{"compound": "BiOS(112) surface", "space_group": "I4/mmm, #139", "method": "r²SCAN+rVV10", "surface energy per unit area [J/m^2]": 0.7}
{"compound": "LaRu2SnN", "space_group": "Cmcm", "system": "(131) surface", "method": "r2SCAN", "surface energy per unit area [J/m^2]": 1.4}
{"compound": "Co2Ni9O12(11-1) surface", "space_group": "C2/m, #12", "method": "r²SCAN+U", "surface energy per unit area [J/m^2]": 1.9}
{"compound": "ordered Mg0.75Hg0.25Te(331) surface", "space_group": "P-43m, #215", "method": "r²SCAN+rVV10", "surface energy per unit area [J/m^2]": 0.5}
{"compound": "W2ZnSrNa8N8(11-1) surface", "space_group": "C2, #5", "method": "r2SCAN", "surface energy per unit area [J/m^2]": 0.7}
{"compound": "Mg11TlSe8S4(1-10) surface", "space_group": "P1, #1", "method": "r2SCAN", "surface energy per unit area [J/m^2]": 0.5}
{"compound": "Cu3VSe4", "space_group": "Fmm2", "system": "(012) surface", "method": "r2SCAN", "remark": "may be polar", "surface energy per unit area [J/m^2]": 0.5}
{"compound": "cubic antiperovskite SnBa3O(100) surface", "method": "r²SCAN+rVV10", "surface energy per unit area [J/m^2]": 0.8}
{"compound": "Pd2BaSi2(001) surface", "space_group": "I4/mmm, #139", "method": "r2SCAN", "surface energy per unit area [J/m^2]": 0.8}
{"compound": "tribarium silicate(112) surface", "space_group": "I4/mcm, #140", "method": "r2SCAN", "surface energy per unit area [J/m^2]": 0.8}
{"compound": "CaBe2Ge2-type Ni2LaAs2(100) surface", "system": "without spin polarization", "method": "r2SCAN", "surface energy per unit area [J/m^2]": 1.0}
{"compound": "Hg2Hf3N2(0001) surface", "space_group": "R-3m, #166", "method": "r2SCAN", "surface energy per unit area [J/m^2]": 0.8}
{"compound": "Ge2Si", "space_group": "I4/mmm", "system": "(001) surface", "method": "r2SCAN", "surface energy per unit area [J/m^2]": 1.0}
{"compound": "Ir2VTi3O(211) surface", "space_group": "Fd-3m, #227", "method": "PBEsol", "surface energy per unit area [J/m^2]": 2.5}
{"compound": "InZnY3CaSe8(010) surface", "space_group": "Pmn2_1, #31", "method": "r²SCAN+rVV10", "surface energy per unit area [J/m^2]": 0.6}
{"compound": "Zn2ScTi2TaO10", "space_group": "Pbcm", "system": "(001) surface", "method": "r2SCAN", "surface energy per unit area [J/m^2]": 1.0}
{"compound": "Al2ZrGe(112) surface", "space_group": "I4/mmm, #139", "method": "r2SCAN", "surface energy per unit area [J/m^2]": 1.1}
{"compound": "TaMo5N9", "space_group": "Cm", "system": "(110) surface", "method": "r2SCAN", "surface energy per unit area [J/m^2]": 2.1}
{"compound": "Sn3Y5(11-22) surface", "space_group": "P6_3/mcm, #193", "method": "r2SCAN", "surface energy per unit area [J/m^2]": 1.1}
{"compound": "NbNi6Si", "space_group": "Pm-3m", "system": "(110) surface, no spin", "method": "r2SCAN", "surface energy per unit area [J/m^2]": 2.5}
{"compound": "Sn9Ga6Ba2Sb2(110) surface", "space_group": "F-43m, #216", "method": "r²SCAN+rVV10", "surface energy per unit area [J/m^2]": 0.7}
{"compound": "Pt3NiSi4(110) surface", "space_group": "Pmn2_1, #31", "system": "without spin polarization", "method": "r2SCAN", "surface energy per unit area [J/m^2]": 1.4}
{"compound": "Ho2Pt", "space_group": "I4/mcm", "system": "(211) surface", "method": "r2SCAN", "surface energy per unit area [J/m^2]": 1.1}
{"compound": "Bi2TiO5", "space_group": "P21", "system": "(10-2) surface", "method": "r2SCAN", "remark": "perhaps lowered by a distortion", "surface energy per unit area [J/m^2]": 0.6}
{"compound": "PtCs2Te2(010) surface", "space_group": "C2/m, #12", "method": "r²SCAN+rVV10", "surface energy per unit area [J/m^2]": 0.4}
{"compound": "IrLaO3(010) surface", "space_group": "Pnma, #62", "method": "r2SCAN", "surface energy per unit area [J/m^2]": 1.5}
{"compound": "AgLa2SbO6(011) surface", "space_group": "P2_1/c, #14", "method": "r2SCAN", "remark": "perhaps lowered by a distortion", "surface energy per unit area [J/m^2]": 0.9}
{"compound": "TcSi(100) surface", "space_group": "Pm-3m, #221", "method": "r2SCAN", "surface energy per unit area [J/m^2]": 2.2}
{"compound": "BeGe20Si10N40(001) surface", "space_group": "Pm, #6", "method": "r2SCAN", "remark": "may be polar", "surface energy per unit area [J/m^2]": 1.9}
{"compound": "NiCo2Nb2TiSi3(111) surface", "space_group": "P2_1/c, #14", "system": "without spin polarization", "method": "r2SCAN", "surface energy per unit area [J/m^2]": 2.8}
{"compound": "tungsten trioxide(01-15) surface", "space_group": "R3c, #161", "method": "r2SCAN", "remark": "perhaps lowered by a distortion", "surface energy per unit area [J/m^2]": 0.7}
{"compound": "Pd6Mg5Si(110) surface", "space_group": "Cmmm, #65", "method": "r2SCAN", "surface energy per unit area [J/m^2]": 1.4}